Within HISS, the (1 1 0) facet of Ag9 Cu1 [P4/m] (4.5 Å thick film) is found to have a theoretical band gap of 0.00 eV.
Within r²SCAN+SOC, Pb incorporated on the Sc sublattice (PbSc) (site 2 of 2) in ordered Sc₀.₇₅Al₀.₂₅N [Pmmm] (1 of 12 replaced) is found to have a theoretical widest gap near the Fermi level of 1.057 eV and a theoretical gap between filled and empty levels of 0.000 eV.